Task: estimate the ωB97M-V/C-PCM//B3LYP-D4 result for Nb–N bond cleavage in NbO(OH)2-NHNbO(OH)2 (a cluster model of an oxidized niobium nitride surface) by HF2⁻ in aqueous solution (3 further explicit waters, etchant at 1 mol/L, a path on which the metal first binds the new group) (remark: this method missed its lab check; the change with temperature is unreliable; the metal has fewer neighbors than in many solids, so may react far more easily than its film; the metal may hold too few waters; ωB97M-V's barriers on metals are below measured ones; forms with a further bridge, which can be much lower, were left out).
Answer: log10 of the Eyring rate per bond in s⁻¹ (80 °C, 1 mol/L of etchant) 5.3

Task: estimate the ωB97M-V/C-PCM//B3LYP-D4 result for Si–Si bond oxidation in Si(SiH3)2(OH)-SiH3 (Si cluster model) by aqueous HO2⁻ (4 further explicit waters, etchant at 1 mol/L, multistep oxidation) (remark: this method missed its lab check; the change with temperature is unreliable).
Answer: log10 of the Eyring rate per bond in s⁻¹ (80 °C, 1 mol/L of etchant) 7.5

Task: estimate the PBE0-D3(BJ)/SMD//B3LYP-D4 result for Si-H bond cleavage in Si(GeH3)F2-H (SiGe cluster model) by aqueous HF (3 further explicit waters, etchant at 1 mol/L, associative path) (remark: this method missed its lab check; the change with temperature is unreliable).
Answer: log10 of the Eyring rate per bond in s⁻¹ (80 °C, 1 mol/L of etchant) 4.1

Task: estimate the DLPNO-CCSD(T)/CBS//B3LYP-D4 plus ωB97M-V/SMD solvation result for aqueous-phase scission of the silicon–oxygen bond in Si(OH)2F-OSiH3 (a molecular model for SiO2) by HF (no further explicit waters, etchant at 1 mol/L, associative path) (remark: this method missed its lab check; the change with temperature is unreliable).
Answer: log10 of the Eyring rate per bond in s⁻¹ (80 °C, 1 mol/L of etchant) -3.6

Q: What does PBE0-D3(BJ)/SMD//B3LYP-D4 give for the aqueous cleavage of the Si-Si bond of Si(OH)3-SiH2CH3 (a cluster model of carbon-doped silicon) by OH⁻ (3 further explicit waters, etchant at 1 mol/L, associative path) (remark: this method missed its lab check; the change with temperature is unreliable; B3LYP-D4 and ωB97M-V disagree, so the saddle may be misplaced)?
A: The log10 of the Eyring rate per bond in s⁻¹ (80 °C, 1 mol/L of etchant) is 4.4.

Task: estimate the PBE0-D3(BJ)/SMD//B3LYP-D4 result for the breaking of the Ga-N bond in a cluster model of GaN, Ga(OH)2(H2O)-NHGa(OH)2(H2O), by HF with H3O⁺ participation in the aqueous phase (3 further explicit waters, etchant at 1 mol/L, its parts already together, a path on which the metal first binds the new group) (remark: this method missed its lab check; the change with temperature is unreliable; the metal has fewer neighbors than in many solids, so may react far more easily than its film; the metal may hold too few waters; ωB97M-V's barriers on metals are below measured ones; forms with a further bridge, which can be much lower, were left out).
Answer: log10 of the Eyring rate per bond in s⁻¹ (80 °C, 1 mol/L of preassociated etchant) 2.0

Task: estimate the ωB97M-V/C-PCM//B3LYP-D4 result for hydrolytic Ge–Ge scission of Ge(SiH3)2(OH)-GeH3, a cluster model for SiGe, in water (3 further explicit waters, in pure water, associative path) (remark: this method missed its lab check; the change with temperature is unreliable; ωB97M-V's barriers for Ge and SiGe are far above those from measured etch rates).
Answer: log10 of the Eyring rate per bond in s⁻¹ (80 °C, in pure water) -11.2 and log10 of the Eyring rate per bond in s⁻¹ (160 °C, in pure water) -8.3

Task: estimate the PBE0-D3(BJ)/SMD//B3LYP-D4 result for water attack on cluster-modeled SiBN (Si(NH2)3-NHBH2) with Si-N bond rupture in aqueous solution (3 further explicit waters, in pure water, associative path) (remark: this method missed its lab check; the change with temperature is unreliable; probably overstates the barrier, as another protonated group would leave first; ωB97M-V's Si-N barriers are far below those from measured etch rates).
Answer: log10 of the Eyring rate per bond in s⁻¹ (80 °C, in pure water) -1.8 and log10 of the Eyring rate per bond in s⁻¹ (160 °C, in pure water) 0.6